First-principles data

Q: What does r²SCAN give for Aurivillius-phase CaBi₂Ta₂O₉ in Cmc2₁ (evaluated at temperature T = 300 K)?
A: The median group speed of heat-carrying modes in the direction of best heat conduction is 1.6 km/s and the median relaxation time of heat-carrying phonons along the highest-κ direction is 1.3 ps.

Q: What does r2SCAN+rVV10 give for Y2Te3 in C2/m (at 300 K)?
A: The lattice thermal conductivity κL is 3.2 W/(m K), the κL (isotopically pure) is 3.3 W/(m K), the lattice thermal conductivity at a grain size of 100 nm is 2.0 W/(m K), the phonon thermal diffusivity Dph is 2.8 mm²/s, the constant-volume volumetric heat capacity ρc_v is 1.17 MJ/(m³ K) and the heat-capacity-weighted anharmonic phonon linewidth as a percentage of frequency is 1.0.

Q: What does HSE06+SOC give for conduction electrons in monoclinic Li₂AlO(BO₃) in P2₁/c?
A: The S at carrier concentration 1e+18 cm⁻³ and T = 900 K is -565 uV/K, the S at carrier concentration 1e+19 cm⁻³ and T = 900 K is -368 uV/K and the S at carrier concentration 1e+20 cm⁻³ and T = 900 K is -182 uV/K.

Task: estimate the r²SCAN result for triclinic Sr₂V₂O₇ in P-1 (evaluated at temperature T = 300 K).
Answer: frequency at which the normalised accumulated lattice thermal conductivity reaches 50% 49 cm⁻¹ and frequency at which the normalised accumulated lattice thermal conductivity reaches 90% 197 cm⁻¹

Q: What does r²SCAN give for monoclinic La₂GaAlO₆ in C2/m (remark: without LO-TO splitting)?
A: The maximum zone-center phonon frequency (no LO-TO splitting) is 745 cm⁻¹.

Task: estimate the r2SCAN+rVV10 result for MnP2S6 in C2 (at 300 K).
Answer: median mean free path of heat carriers 71 nm, median phonon group velocity (heat-carrying modes) 3.1 km/s and median relaxation time of heat-carrying phonons 20 ps

Task: estimate the r²SCAN result for orthorhombic BaY₂O₄ in Pnma (evaluated at temperature T = 600 K).
Answer: 100 × F_cubic/F_harmonic at classical thermal displacements 21, percentage share of four-phonon interactions in the scattering of heat-conducting phonons 9 and coherences' conductivity κC as a percentage of total lattice thermal conductivity 19

Task: estimate the r2SCAN+SOC result for conduction electrons in orthorhombic La₂Zr₂O₇ in Cmc2₁.
Answer: S at carrier concentration 1e+18 cm⁻³ and T = 300 K -582 uV/K, S at carrier concentration 1e+19 cm⁻³ and T = 300 K -385 uV/K, S at carrier concentration 1e+20 cm⁻³ and T = 300 K -195 uV/K and S at carrier concentration 1e+21 cm⁻³ and T = 300 K -33 uV/K